With G₀W₀@r2SCAN, with spin-orbit coupling where it matters, averaged at 300 K, over all directions, we obtain for NbKS₂ [P6̄m2] a mean G₀W₀ electron effective mass of 0.90 m₀.
Calculations on Pt₃PdSi₄S₄ [R3] (start: r²SCAN, carriers: electrons) with G₀W₀@r2SCAN, with spin-orbit coupling where it matters, averaged at 300 K, over all directions yield a mean G₀W₀ electron effective mass of 1.53 m₀.
With G₀W₀@r2SCAN, with spin-orbit coupling where it matters, averaged at 300 K, over all directions, we obtain for TiSn3O8 [Pc] (start: r²SCAN, carriers: electrons) a mean G₀W₀ electron effective mass of 0.37 m₀.
Calculations on CeBaN₂ [R3̄m] (start: r²SCAN, carriers: electrons) with G₀W₀@r2SCAN, with spin-orbit coupling where it matters, averaged at 300 K, over all directions yield a mean G₀W₀ electron effective mass of 0.28 m₀.
Calculations on BeSi5C4N2 [P-4m2] (start: r²SCAN, carriers: electrons) with G₀W₀@r2SCAN, with spin-orbit coupling where it matters, averaged at 300 K, over all directions yield a mean G₀W₀ electron effective mass of 0.32 m₀.
Calculations on ZnNa₄P₂ [R3̄m] with G₀W₀@r2SCAN, with spin-orbit coupling where it matters, averaged at 300 K, over all directions yield a mean G₀W₀ electron effective mass of 0.23 m₀.
Calculations on ZrSe2 [R-3m] with G₀W₀@r2SCAN, with spin-orbit coupling where it matters, averaged at 300 K, over all directions yield a mean G₀W₀ electron effective mass of 0.45 m₀.
Calculations on Ta₅Bi₃K₈O₂₄ [C2/m] with G₀W₀@r2SCAN, with spin-orbit coupling where it matters, averaged at 300 K, over all directions yield a mean G₀W₀ electron effective mass of 0.58 m₀.